Calculated properties

Compound, Space group, Case, Method, Remark, Result
GaAu₆Sr₂Si, #166, -, r2SCAN meta-GGA, -, zz component of the Au electric-field-gradient tensor in its principal axis system -20.5 ×10²¹ V/m²; Au-site field-gradient asymmetry parameter 0.35
ordered In₀.₂₅Al₀.₇₅N, #8, -, r2SCAN meta-GGA, -, directionally averaged linear thermal expansion coefficient α_L at 1300 K 6.1 ×10⁻⁶ K⁻¹
AlNiPt₂, #65, -, r2SCAN meta-GGA, -, zz component of the Pt electric-field-gradient tensor in its principal axis system 15.9 ×10²¹ V/m²; Pt-site field-gradient asymmetry parameter 0.47; Ni-site field-gradient asymmetry parameter 0.27
Ba2NiRuSi2, P-4m2, -, r2SCAN+rVV10, -, magnitude of the Ni quadrupole coupling constant 2.69 MHz; highest pure quadrupole resonance frequency of nickel 1.34 MHz; zz component of the Si electric-field-gradient tensor in its principal axis system -1.73 ×10²¹ V/m²; Si-site field-gradient asymmetry parameter 0.73
Li5OsO6, C2/m, -, r2SCAN meta-GGA, -, zz component of the Os electric-field-gradient tensor in its principal axis system 12.2 ×10²¹ V/m²; Os-site field-gradient asymmetry parameter 0.01; magnitude of the Os quadrupole coupling constant 253 MHz; highest pure quadrupole resonance frequency of osmium 126 MHz
Mg2Cd2Te3Se, C2, -, r2SCAN+rVV10, -, rms displacement of Mg along the a axis at 298 K 0.138 angstrom; r.m.s. amplitude of vibration of magnesium parallel to the b axis at 298 K 0.141 angstrom; r.m.s. amplitude of thermal vibration of Mg along the c-axis at T = 298 K 0.140 angstrom; rms displacement of Cd along the a axis at 298 K 0.151 angstrom; r.m.s. amplitude of vibration of cadmium parallel to the b axis at 298 K 0.151 angstrom; r.m.s. amplitude of thermal vibration of Cd along the c-axis at T = 298 K 0.152 angstrom
ordered Mg₀.₅Cd₀.₅O, #160, "point defect Pm_{Cd}, in the growth that favours it most", r2SCAN with HSE06 band edges, further charges may be stable, ΔH_f (E_F = E_VBM + E_g/2) -0.26 eV
SnGaIn₅, #74, -, r2SCAN meta-GGA, -, convex hull distance ΔE_hull 94 meV atom⁻¹
Ba3Bi2(PO4)4, C2/c, "La on Ba's site, site 4e at 0 0.05 0.25, in the growth that favours it most", r2SCAN with HSE06 band edges, -, ΔH_f (E_F = E_VBM + E_g/2) -0.01 eV
CaTi4(PO4)6, R-3, at 300 K, r2SCAN meta-GGA, -, lattice thermal conductivity (κ_l) along [100] 1.9 W/(m K); lattice thermal conductivity along the b axis 1.9 W/(m K); lattice part of the thermal conductivity along c 1.7 W/(m K)
Rh₉FeSc₂, #123, -, r2SCAN + SOC, -, iron orbital moment m_orb for S ∥ c 0.054 Bohr magnetons; orbital moment of Fe for a-axis magnetisation 0.050 Bohr magnetons
ZnPtIrHf, #119, 193Ir nuclear gamma resonance (NGR) spectrum, r2SCAN meta-GGA, -, quadrupolar splitting for Ir 1.24 mm/s; zz component of the Ir electric-field-gradient tensor in its principal axis system 8.04 ×10²¹ V/m²; Ir-site field-gradient asymmetry parameter 0.00
alpha-V2O5, Pmmn, "Si on V's site, in the growth that favours it most", r2SCAN+rVV10 with HSE06 band edges, -, formation energy in the +2 charge state with the Fermi level at the valence band maximum -0.02 eV; formation energy in the +1 charge state with the Fermi level at the valence band maximum 1.22 eV; formation energy in the 0 charge state with the Fermi level at the valence band maximum 2.81 eV; formation energy in the -1 charge state with the Fermi level at the valence band maximum 4.80 eV
PtRuO4, I41md, -, r2SCAN + SOC, -, platinum orbital moment m_orb for S ∥ c 0.008 Bohr magnetons; ruthenium orbital moment m_orb for S ∥ c 0.058 Bohr magnetons; orbital moment of Pt for a-axis magnetisation 0.001 Bohr magnetons; orbital moment of Ru for a-axis magnetisation 0.032 Bohr magnetons
BiBaSbO₆, #163, "point defect W_{Bi}, in equilibrium with the phases into which the crystal would decompose", r2SCAN with HSE06 band edges, -, ΔH_f (E_F = E_VBM + E_g/2) 0.77 eV
Ca6Co(CN2)2N3, P21212, at 300 K, r2SCAN meta-GGA, -, median group speed of heat-carrying modes in the direction of best heat conduction 2.1 km s⁻¹
AuCoNa₄O₅, #63, -, r2SCAN+U, -, zz component of the Au electric-field-gradient tensor in its principal axis system 20.5 ×10²¹ V/m²; Au-site field-gradient asymmetry parameter 0.51
CoGe(001) on PtGe₂(010), -, -, r2SCAN+rVV10, the work of separation and contact potential missed their lab checks, work of interfacial separation 2.55 J/m^2; V_CPD -0.33 eV
GaMo4Se8, F-43m, -, HSE06 hybrid DFT, -, magnitude of the largest Mo magnetic moment within atomic spheres 0.21 Bohr magnetons
K2RhBr2Cl4, I4/mmm, -, r2SCAN meta-GGA, -, magnon stiffness constant D 542 meV Å²; exchange stiffness constant 0.93 pJ/m
MgNb2O6, Pbcn, "Mg on Nb's site, in the growth that favours it most", r2SCAN with HSE06 band edges, further charges may be stable, formation energy in the 0 charge state with the Fermi level at the valence band maximum 4.44 eV; formation energy in the -1 charge state with the Fermi level at the valence band maximum 6.10 eV; formation energy in the -2 charge state with the Fermi level at the valence band maximum 7.79 eV; formation energy in the -3 charge state with the Fermi level at the valence band maximum 10.45 eV
ordered Cd₀.₅Zn₀.₅O, #33, "point defect Znᵢ, in the growth that favours it most", r2SCAN with HSE06 band edges, further charges may be stable, ΔH_f (E_F = E_VBM + E_g/2) -0.12 eV
PaAg₃Rb₂Br₁₂, #166, -, r2SCAN+rVV10, -, Ag-site field-gradient asymmetry parameter 0.04
IrNi₃, #194, -, r2SCAN meta-GGA, -, Ni-site field-gradient asymmetry parameter 0.28; zz component of the Ir electric-field-gradient tensor in its principal axis system 1.04 ×10²¹ V/m²; Ir-site field-gradient asymmetry parameter 0.00
Ni(110) on Sc₄C₃(110), -, -, r2SCAN+rVV10, this method failed a lab check: work of separation, work of interfacial separation 3.49 J/m^2
Rb2PaSnTe4, P2/m, -, r2SCAN+rVV10, -, magnetic moment per atom 0.00 Bohr magnetons per atom
AlCo₃Y₃, #63, -, r2SCAN + SOC, -, MAE density 0.20 MJ/m³; magnetocrystalline anisotropy (MCA) 0.057 meV per magnetic atom; magnetic anisotropy field H_K 2.2 T; magnetic hardness parameter 2.18; upper limit of the energy product 10 kJ/m³
amorphous Ge14Te46Se40, -, -, r2SCAN with HSE06's shift, a learned potential made the glass; this method missed its lab check, n at 1550 nm 3.487
AgPt₂Zr₂, #127, -, r2SCAN meta-GGA, -, zz component of the Pt electric-field-gradient tensor in its principal axis system 23.3 ×10²¹ V/m²; Pt-site field-gradient asymmetry parameter 0.06
CoGe(110) on NbP(001), -, -, r2SCAN+rVV10, the work of separation and contact potential missed their lab checks, work of interfacial separation 2.67 J/m^2; closest atomic contact across the interface 2.07 angstrom; V_CPD 0.33 eV
Ir₂Mg₂Ge₃, #12, 193Ir nuclear gamma resonance (NGR) spectrum, r2SCAN meta-GGA, -, quadrupolar splitting for Ir -0.87 mm/s; zz component of the Ir electric-field-gradient tensor in its principal axis system -5.62 ×10²¹ V/m²; Ir-site field-gradient asymmetry parameter 0.02
SnAu₂BaTe₄, #23, -, r2SCAN+rVV10, -, magnitude of the Au quadrupole coupling constant 491 MHz; highest pure quadrupole resonance frequency of gold 247 MHz